O$_{8}$Sn$_{3}$Sr$_{2}$ [C2/m] by r2SCAN meta-GGA -> electron effective mass m* 0.36 m_0
AsGaHRb [P3m1] by optPBE-vdW -> lowest optical-branch frequency at the BZ center (negative for an imaginary mode) 74.84 cm^-1
CsRb2CeCl6 [R3] by MACE-MPA-0 (machine-learned potential) -> lowest optical-branch frequency at the BZ center (negative for an imaginary mode) 44.19 cm^-1
O$_{6}$PbSnTi$_{2}$ [I4mm] by LDA+U -> directionally averaged hole effective mass (harmonic mean) 0.616 m_0
BaF$_{6}$W [P312] by HSE06 hybrid DFT -> theoretical bandgap energy 0.00 eV
In$_{2}$N$_{4}$ScY [Pmm2] by MS1 -> formation enthalpy -0.78 eV atom⁻¹
ordered Zr$_{0.5}$Ti$_{0.5}$Se$_{2}$ [P2/m], +3% biaxial strain in the (100) plane, other dimensions held by rVV10 (remark: doubtful: the average over energy may be far from the value at the Fermi level itself, and can even change the other way) -> electronic DOS in a window of about ±0.2 eV centered on the Fermi energy 0.226 states/eV per atom
SrSnSO6 [P312] by r2SCAN meta-GGA -> electron effective mass m* 0.44 m_0